First-principles data

- ordered Hf₀.₅Zr₀.₅O₂ [Pc, no. 7], F–La complex (F_O–La_Zr), polar orthorhombic phase, Hf and Zr in alternate (001) planes, charge +1, spin 1/2, on the O site with 2 Hf and 1 Zr at a mean 2.11 Å, about C1 symmetry, nucleus: Zr with 7 O at 2.02 to 2.29 Å, 2.12 Å from the atom with the most spin: PBEsol on HSE06 geometries (remark: a lower, rearranged state exists; the isotropic part lacks core polarization) ⁹¹Zr dipolar hyperfine term T (A∥ = a_iso + 2T) -0.95 MHz
- monoclinic zirconium dioxide [P2₁/c, no. 14], Ge–Y complex (Ge_Zr–Y_Zr), charge 0, spin 1/2, about C1 symmetry, nucleus: Zr with 7 O at 2.02 to 2.36 Å, 2.12 Å from the atom with the most spin: PBEsol on HSE06 geometries (remark: a lower, rearranged state exists; the isotropic part lacks core polarization) ⁹¹Zr dipolar hyperfine term T (A∥ = a_iso + 2T) -0.98 MHz
- tetragonal zirconium silicate (ZrSiO₄) [I4₁/amd, no. 141], vacancy–H complex (Va_O–Hᵢ), charge 0, spin 1/2, about Cs symmetry, nucleus: Zr with 7 O at 2.14 to 2.29 Å, with the most spin: PBEsol on HSE06 geometries (remark: hardly checked against measurements for such a metal; this charge is never the stable one; the orbital term is left out, and may be large; the isotropic part lacks core polarization) ⁹¹Zr dipolar hyperfine term T (A∥ = a_iso + 2T) -14.3 MHz
- α-quartz silica, N–Zr complex (N_O–Zr_Si), charge +2, spin 1/2, about C1 symmetry, nucleus: Zr with 6 O at 1.87 to 2.89 Å and 1 N at 2.17 Å, part of the defect, 2.17 Å from the atom with the most spin: DD-PBE0 on HSE06 geometries (remark: the isotropic part lacks core polarization) ⁹¹Zr dipolar hyperfine term T (A∥ = a_iso + 2T) -1.94 MHz
- monoclinic HfO2 [P21/c], Ti on Hf's site next to Zr on Hf's site, charge +1, spin 1/2, about C1 symmetry, nucleus: Zr with 7 O at 2.03 to 2.24 Å, part of the defect, 2.24 Å from the atom with the most spin: PBEsol on HSE06 geometries (remark: hardly checked against measurements for such a metal; the isotropic part lacks core polarization) ⁹¹Zr dipolar hyperfine term T (A∥ = a_iso + 2T) 0.20 MHz
- hexagonal lanthana [P-3m1, no. 164], F–Zr complex (F_O–Zr_La), charge -1, spin 1/2, on the O site with 6 La at a mean 2.73 Å, about C1 symmetry, nucleus: Zr with 5 O at 2.05 to 2.20 Å, part of the defect, 4.22 Å from the atom with the most spin: HSE06 (remark: the cell is far too small for this state; the isotropic part lacks core polarization) ⁹¹Zr dipolar hyperfine term T (A∥ = a_iso + 2T) -1.05 MHz